Crystal, Space group, System, Method, Remark, Result
gas-phase reaction SnF3(OH) → SnF3 + OH, -, -, ωB97M-V//PBE0-D3(BJ), not checked against measurements, enthalpy of bond dissociation at 298 K 354.8 kJ mol⁻¹; ΔG_r at 298 K and 1 bar 313 kJ mol⁻¹; ΔG_r at 500 K and 1 bar 284 kJ mol⁻¹; ΔG_r at 700 K and 1 bar 255 kJ mol⁻¹
amorphous In-Zn-O with In:Zn = 1:3, -, "Zn atom (bonded to 4 O; 3.44 Å from the defect) at interstitial H (charge +1; as a hydroxyl; nearest metals Zn at 2.5 Å, Zn at 2.5 Å, Zn at 2.5 Å, Zn at 2.6 Å and Zn at 2.7 Å)", r²SCAN, "not checked against measurements; a learned potential made the glass; without the cell's charged background, about 0.2 eV higher per unit of positive charge; with the core hole its sign may differ", "Zn 1s BE shift (initial state only) vs. mean Zn BE of the defect-free film -0.38 eV; Zn 1s binding energy shift in the initial-state approximation, relative to the same atom without the defect 0.00 eV"
SiH2 adsorbed on Si-terminated MnP-type RhSi(011) (axes b < a < c), -, -, rev-vdW-DF2, this method missed its lab check, E_form using SiH4 gas and H2 gas as references -0.95 eV
antiparallel bilayer PtS2 with AbC AcB stacking, -, "sites lettered from the bottom, anions in capitals", LDA, not checked against measurements, vdW gap d_vdW (atomic plane to atomic plane) 2.634 Å; dipole potential step (upper vacuum relative to lower vacuum) 140.1 mV; in-plane rigid-layer mode frequency 22.7 cm^-1; interlayer breathing frequency ω_LB in the rigid-layer model 33.7 cm^-1; change in average atomic-site electrostatic potential from the bottom layer to the top layer 130.6 mV
Al3Pd2, P-3m1, interstitial Pd, RPBE, not checked against measurements, "E_f,eff (300 °C, stoichiometric composition) 0.50 eV"
bare TiN(100), -, "reaction Ru(EtCp)2 → C14H17Ru* + H* (by C-H scission, on the surface's metal atoms; Ru(EtCp)2 = bis(ethylcyclopentadienyl)ruthenium) at a full inhibitor layer of acetic acid (bound by AcOH → C2H3O2* + ½ H2; 5.6 per nm²), less one molecule per cell,, 1.78 nm² cell, gas at 10 Pa", transition-state theory on r2SCAN+rVV10, not checked against measurements; no saddle was found; the products lie above the transition state; with estimated vibrations, log10 of the reaction probability per impingement at T = 250 °C -8.0
atomic O adlayer on Ir(211), -, 1.09 nm² cell, optB88-vdW//rev-vdW-DF2, -, "ΔE_f per adsorbate at 14.6 nm^-2 vs. O2(g), mean -1.53 eV; ΔE_f per adsorbate at 16.4 nm^-2 vs. O2(g), mean -1.45 eV"
α-cristobalite SiO2(101) with 4.9 single silanols per nm², -, "surface O atom (bonded to Si; accepting an H bond from N, accepting 2 H bonds from O; level with the adsorbate-free surface's top heavy atom) beside reacted HNEt2 (turned into C4H12N (with H from the slab, with no bond to the surface)), coverage 0.61 per nm²", r2SCAN on r2SCAN+rVV10 geometries, other products may be lower, "Q_Bader of O (ground state) -1.53 e; final-state Bader charge of O, including the core-hole charge -0.85 e"
clean Mo(110), -, "reaction MoOCl4 → MoOCl3* + Cl* at a full inhibitor layer of butanal (bound by butanal → C4H7O* + ½ H2; 5.9 per nm²), 1.54 nm² cell", r2SCAN+rVV10, "not checked against measurements; an unconfirmed saddle; the adsorbed precursor is ionized, so this holds only at about one per cell; the inhibitors move aside, over an unknown barrier", E_a from the adsorbed state 1.94 eV
periodic stack of TiO2 and HfO2 (110) layers sharing one rutile lattice, -, "3 and 1 cation planes in turn, stress-free, space group Pm, the ideal rutile cell's axes a ≤ b, single domain at 0 K and fixed strain", r2SCAN+rVV10 with PBEsol's Born charges and ε∞, "this method missed its lab check; the rutile cell can't hold a distortion that may lower it; the cell is polar, so this may be a frozen ferroelectric's response; undoped rutile TiO2 comes out much too soft", out-of-plane dielectric constant between fields of ±1 MV/cm 80.3; out-of-plane ΔP at E = 1 MV/cm 7.02 μC/cm²; energy stored per unit volume at 1 MV/cm along the layer normal 3.44 J/cm³
decomposition of adsorbed CCC to adsorbed C2 and adsorbed atomic carbon on Al-terminated RuAl(100), -, -, harmonic transition-state theory on r2SCAN+rVV10//rev-vdW-DF2, the same calculation in rev-vdW-DF2 missed its lab check on barriers, "log10 k_f(200 °C) in s⁻¹ -0.1; log10 k_f(300 °C) in s⁻¹ 2.2; log10 k_f(400 °C) in s⁻¹ 3.8; lg(k_rev/s⁻¹) at 300 °C, site-normalised, unit coverages 1.8"
the gas-phase dissociative electron attachment e⁻ + Hmmp → CH3OCH2C(CH3)2⁻ (as loosely held pieces) + OH, -, parent molecule: 1-methoxy-2-methyl-2-propanol, CCSD(T)//ωB97X-D3(BJ), not checked against measurements, 0 K thermochemical threshold energy 2.99 eV
(010)-oriented YF3 surface, -, "ligand transfer F* + SiCl4 → Cl* + SiFCl3, which hands Cl to a top Y atom (originally bonded to 8 F), 1.66 nm² cell", rev-vdW-DF2//r2SCAN+rVV10, r2SCAN+rVV10 missed its lab check on barriers, intrinsic activation energy (relative to the adsorbed reactant) 0.80 eV; E_TS relative to the separated reactants 0.40 eV; reverse barrier from the adsorbed products 1.09 eV; overall barrier including desorption (largest rise from any state to a later one) 0.80 eV
clean W(110), -, "reaction C2H3O2* + H2O → AcOH + OH* at a full inhibitor layer of acetic acid (bound by AcOH → C2H3O2* + ½ H2; 7.4 per nm²), 1.48 nm² cell", RPBE//r2SCAN+rVV10, r2SCAN+rVV10 missed its lab check on layers' densities and losses; a higher saddle may lie on the way; an unconfirmed saddle, E_a from the adsorbed state 2.69 eV; apparent activation energy relative to the separated reactants 3.23 eV
"model native CuO_x surface (Cu2O(100), 5.6 bridge-bonded OH per nm²) relative to an amorphous SiO2 surface (4.1 OH per nm²)", -, "initial uptake of tricarbonyl(trimethylenemethane)ruthenium after the inhibitor aniline (100 Pa; a full layer wherever it stays), precursor at 10 Pa", transition-state theory on r2SCAN+rVV10 (no better than guessing on published processes), "this method missed its lab check on sticking probabilities; first steps on ideal surfaces, not a film's selectivity; one patch of a glass that a learned potential made; the limits are for a further step that takes 1 s or no time; the reference surface relaxed to a lower form; the slab has a lower form; this approach missed its lab check on selectivity; uptake on oxidised Cu may be too low", "lower bound on log₁₀(r_Cu,ox/r_SiO2) for oxidized Cu at 250 °C -31.3; lower bound on log₁₀(r_Cu,ox/r_SiO2) for oxidized Cu at 350 °C -26.1; upper limit of the common logarithm of the ratio of the uptake rate on oxidized copper to that on SiO2 at 250 °C -29.8; upper limit of the common logarithm of the ratio of the uptake rate on oxidized copper to that on SiO2 at 350 °C -22.8"
"Ti(OH)3–OTi(OH)3 + H2O (aqueous Ti–O cleavage, TiO2 cluster model)", -, "3 further explicit waters, in pure water, hydrolysis", ωB97M-V/C-PCM//B3LYP-D4, "this method missed its lab check; the change with temperature is unreliable; the metal has fewer neighbors than in many solids, so may react far more easily than its film; the metal may hold too few waters; ωB97M-V's barriers on metals are below measured ones; forms with a further bridge, which can be much lower, were left out", log10 of the per-bond transition state theory rate in s⁻¹ at 80 °C in pure H2O 5.4; log10 of the per-bond transition state theory rate in s⁻¹ at 160 °C in pure H2O 5.0
ZrHfO4, P-1, "As atom occupying a Zr lattice site, an ordered alloy, in the growth that favours it most, with chemical potentials relative to the elements of -0.76 eV for As and -8.04 eV for Zr", r2SCAN with HSE06 band edges, not checked against measurements, energy of formation for net charge +1 with the electron chemical potential at the VBM -0.76 eV; energy of formation for net charge 0 with the electron chemical potential at the VBM 1.81 eV; energy of formation for net charge -1 with the electron chemical potential at the VBM 3.68 eV; defect formation energy with E_F halfway between the VBM and CBM 0.99 eV
SiCl2(SH)⁺ → SH⁺ + SiCl2 (gas phase), -, -, ωB97M-V//ωB97X-D3(BJ), not checked against measurements, ΔE_diss(0 K) 4.97 eV
wurtzite-type GaN with lutetium substituted on 16.7% of the cation sites, -, "(0001) film at +2% biaxial strain, one quasi-random Ga40Lu8N48 cell, single domain", GGA-PBEsol, not checked against measurements, C11 263 GPa; C12 108 GPa; C13 101 GPa; C33 245 GPa; C44 82 GPa
single gas-phase pair of neutral K and V atoms, -, "lowest electronic state found, spin-unrestricted", scalar-relativistic r2SCAN, -, N↑ − N↓ at 0.2 Å separation 0.00; N↑ − N↓ at 0.25 Å separation 2; N↑ − N↓ at 0.3 Å separation 2; N↑ − N↓ at 0.35 Å separation 2; N↑ − N↓ at 0.4 Å separation 0.00; N↑ − N↓ at 0.45 Å separation 0.00
MoSi2, I4/mmm, "C11b structure, in uniaxial strain normal to (001), lateral lattice held", r²SCAN, -, tensile stress (true) at 1.2% extension 6.13 GPa; tensile stress (true) at 3% extension 14.2 GPa; tensile stress (true) at 6% extension 24.5 GPa; tensile stress (true) at 9% extension 31.5 GPa
reactant complex of the gas-phase reaction Ti(N(CH3)2)4 + SiH(NH2)3 → TiH(N(CH3)2)3 + Si(NH2)3(N(CH3)2), -, singlet; second reactant: a molecular model of a hydride on nitride; surface modeled: silicon nitride, PW6B95-D3(BJ)//ωB97X-D3(BJ), not checked against measurements, "enthalpy minus the summed enthalpies of the isolated reactants, all at 298 K -19.8 kJ mol⁻¹"
RuSi, Pm-3m, "O in an interstitial position, most stable site, O next to 2 Si", r²SCAN, "rough, from a coarse k-mesh", relaxation volume 13.4 Å3
"free-standing rs-MgO(210) (bulk space group Fm-3m, thickness of 16 cation layers)", -, bare, r2SCAN+rVV10, not checked against measurements, "effective CN in cation plane 1, numbered from the surface inward and averaged over both faces 3.9; effective CN in cation plane 2, numbered from the surface inward and averaged over both faces 4.9; effective CN in cation plane 3, numbered from the surface inward and averaged over both faces 5.8; effective CN in cation plane 4, numbered from the surface inward and averaged over both faces 6.0; effective CN in cation plane 5, numbered from the surface inward and averaged over both faces 6.0; effective CN in cation plane 6, numbered from the surface inward and averaged over both faces 6.0"
the gas-phase dissociative electron attachment e⁻ + Pd(O2CH) → Pd + O2CH⁻, -, -, B2GP-PLYP-D3(BJ)//ωB97X-D3(BJ), not checked against measurements, 0 K thermochemical threshold energy -0.58 eV
interstitial B at the (131) twin boundary in C54 TiSi2, -, "most stable site, one solute atom per 0.73 nm², with a the shortest axis and c the longest", r²SCAN, -, solute-to-nearest-Si distance for the B solute 1.91 Å; solute-to-nearest-Ti distance for the B solute 2.28 Å; net atomic charge of the B solute (Bader) -2.49 e; Voronoi volume of the B solute 9.7 Å3
AlB2, P6/mmm, "averaged over orientations, single crystal with fully diffuse surfaces", r2SCAN + a Boltzmann size-effect model, not checked against measurements; its bulk resistivity comes from a calculation that missed its lab check, "295 K resistivity of a square nanowire, 5 nm × 5 nm cross-section 23.4 μΩ cm; 295 K resistivity of a square nanowire, 10 nm × 10 nm cross-section 13.7 μΩ cm; 295 K resistivity of a square nanowire, 20 nm × 20 nm cross-section 8.77 μΩ cm; 295 K resistivity of a square nanowire, 50 nm × 50 nm cross-section 5.74 μΩ cm"
Al3Cu2, P-3m1, "exchange of a host Al atom with a neighboring Al vacancy, 2.94 Å jump with fractional vector 0.33, 0.67, 0.35, from the 1a Al site to the 2d Al site", RPBE + a wind-force scattering model, the same calculation in r2SCAN missed its lab check; the calculated sign isn't robust, wind effective charge–resistivity product K for current along the hop direction (negative if the atom is pushed with the electrons) -35 μΩ cm
t-phase Hf0.5Zr0.5O2 (P42/nmc) with 6.25% Gd (cation-site basis) and 1.56% compensating O vacancies (O-site basis), -, "clamped to the polar phase's (111) plane at -1% biaxial strain, in its own lowest orientation, one quasi-random Hf15Zr15Gd2O63 cell", r²SCAN, "not checked against measurements; the tetragonal cell is distorted, and is tetragonal only on average", average ion-clamped dielectric constant ε_∞ 4.84
first transition structure in the reaction where the NH2O⁻ anion cleaves the Si–N bond of Si(OH)3–NHSiH3 (a molecular model of silicon nitride) in water, -, "3 further explicit waters, etchant at 1 mol/L, associative path; at this point: Si-O forms", B3LYP-D4/C-PCM, -, Si-N bond distance (bond to the leaving group) 1.722 Å; abs(ν_imag) 147 cm^-1; silicon–oxygen separation along the forming bond 2.360 Å; ∠(incoming group···central atom–leaving group) 82 deg
N at the coincidence interface of Rh(111) with N-terminated WC-type TaN(0001), -, "one solute atom per 1.00 nm², matched at 16:13 surface cells, rotated by 13.9°, TaN strained by 1.5% and 1.5%", GGA-PBEsol, "not checked against measurements; an idealized interface, with no sites tried inside the TaN", "solute binding energy at the most stable site relative to an interstitial site in bulk Rh, negative if bound -0.02 eV"
amorphous indium gallium zinc oxide with an atomic ratio of In:Ga:Zn = 5:1:6, -, "O atom (bonded to 1 In and 3 Zn; 3.95 Å from the defect) at interstitial H (charge +1; as a hydroxyl; nearest metals Zn at 2.2 Å, Zn at 2.5 Å, In at 2.6 Å, In at 2.7 Å and Ga at 2.9 Å)", HSE06 on r2SCAN geometries, such values missed their lab check; a learned potential made the glass, ¹⁷O quadrupolar coupling constant C_Q -2.57 MHz